1. Y-doped antipolar orthorhombic Pbca HfO2 with 6.25% Y on the cation sites and 1.56% charge-compensating O vacancies on the O sites, clamped to the polar phase's (111) plane at +2% biaxial strain, in its own lowest orientation, one quasi-random Hf30Y2O63 cell: HSE06 on r2SCAN+rVV10 geometries (remark: not checked against measurements) highest occupied electronic level measured from that of the polar Pca2_1 film, with energies lined up at the anions -0.09 eV, CBM position referenced to the CBM of the polar Pca21 film, using anion alignment 0.47 eV